DFT results

| compound | symmetry | functional | result |
|---|---|---|---|
| L12 LuPt₃ | - | DFT-r2SCAN | width of the spectral range with hyperbolic behavior 0.00 eV; C*ab 10; perceptual lightness L* 79; a* -4; colour coordinate b* -9; plasma energy (minimum over polarisation directions) 5.02 eV |
| tetragonal LiMg₂Pd₅B₂ | P4/mbm | DFT-r2SCAN | formation energy per atom -0.44 eV per atom |
| Li3NbS4 | I-42m | DFT-r2SCAN | clamped-ion permittivity ε∞ computed with the r2SCAN functional 4.26 |
| K3Sn2GeSb3 | P3m1 | r2SCAN+rVV10 | mass density 4.23 g/cm3; E_compound − E_competing phases 23 meV atom⁻¹; cohesive energy per atom 2.85 eV per atom |
| tetragonal Mg₂Pd₂In | P4/mbm | DFT-r2SCAN | mass density 6.98 g/cm3; E_compound − E_competing phases 35 meV atom⁻¹; cohesive energy per atom 3.38 eV per atom; total density of states (TDOS) at EF 0.36 per eV per atom |
| orthorhombic RbNa₂ | Imma | DFT-r2SCAN | ρ(300 K) for 8 nm × 8 nm wire from r2SCAN 46.7 μΩ·cm |
| tetragonal Na₃TaS₄ | P-42₁c | r2SCAN+rVV10 | formation energy per atom -1.32 eV per atom |
| monoclinic CsNaLi₃Cl₅ | Pm | PBE0 | calculated bandgap energy 7.22 eV |